{"formula": "InAl3P3As", "sg": "Pmm2", "xc": "PBEsol0", "calculated minimum direct energy gap [eV]": 2.879}
{"formula": "PbCdS2", "sg": "P3m1, #156", "xc": "GLLB-SC", "calculated minimum direct energy gap [eV]": 3.091}